First-principles data

Compound, Space group, Case, Method, Theoretical bandgap energy [eV]
SrYAuSe3, -, "(010) film, about 8 Å thick (on the ordered crystal's own axes), with S for the outermost Se", HSE06, 2.86
Sc4AlInSi4, P4/m, -, HSE06, 0.00
HfNbMn₂, Fm3̄m, -, r²SCAN, 0.00
TaSnPt2Se8, Pm, "sheet, 2 layers", rVV10, 0.00